{"compound": "Ir(111) with an adlayer of N atoms", "system": "slab area 1.03 × 10⁻¹⁴ cm² per cell", "method": "rev-vdW-DF2", "work function (7.8 per nm²) [eV]": 6.30, "mean Bader charge per adsorbate (7.8 per nm²) [e]": -0.67, "work function (9.7 per nm²) [eV]": 6.52, "mean Bader charge per adsorbate (9.7 per nm²) [e]": -0.64, "work function (11.6 per nm²) [eV]": 6.80, "mean Bader charge per adsorbate (11.6 per nm²) [e]": -0.62}